First-principles data

Compound; Case; Method; Remark; Result
(110) face of bare tungsten; ordered monolayer of the amine C12H27N (R-NH2 → RNH2*, R = dodecyl), 1-molecule cell, 4.72 molecules/nm²; rev-vdW-DF2; "this kind of calculation missed its lab check; such changes were mostly too negative"; change in work function after coating (Δφ) -2.96 eV
pristine (-111) facet of monoclinic-phase HfO2; ordered monolayer of the alcohol C12H26O (R-OH → RO* + H*, R = dodecyl, H* on a surface anion), 1-molecule cell, 2.29 molecules/nm²; optB88-vdW on rev-vdW-DF2 geometries; "this kind of calculation missed its lab check; such changes were mostly too negative"; surface-dipole contribution to the work function change on coating (vacuum-level step, no band bending) -0.63 eV
(0001)-oriented α-Al2O3 with a hydroxylated surface (15.3 bridging OH sites/nm²); ordered monolayer of the silanetriol C12H12O3Si (O-H* + R-Si(OH)3 → O-Si(OH)2R* + H2O, R = biphenyl-4-yl), 2-molecule cell, 5.11 molecules/nm²; BEEF-vdW on rev-vdW-DF2 geometries; "this kind of calculation missed its lab check; such changes were mostly too negative; the silanes aren't cross-linked"; surface-dipole contribution to the work function change on coating (vacuum-level step, no band bending) 1.04 eV
bare Cu(100); ordered monolayer of the alkyne C10H18 (R-C≡CH → RCC* + ½ H2, R = octyl), 4.51 molecules per nm², 2 per cell; optB88-vdW on rev-vdW-DF2 geometries; "this kind of calculation missed its lab check; such changes were mostly too negative; noisy by about 0.05 eV"; change in work function after coating (Δφ) -1.70 eV